Computed values

Ti6Ga2C in Fm-3m, #225, (111) surface plane, 4.7 Å film / HSE06 / density of states within about 0.2 eV of the Fermi level 0.310 states/eV per atom / spin polarisation near the Fermi level 30.16 % / largest spin moment on one atom 0.729 μB
Co2Pt2Ni7 in C2/m, #12, (100) surface plane, 11.4 Å film / PBEsol / density of states within about 0.2 eV of the Fermi level 1.350 states/eV per atom / spin polarisation near the Fermi level -68.22 % / largest spin moment on one atom 1.969 μB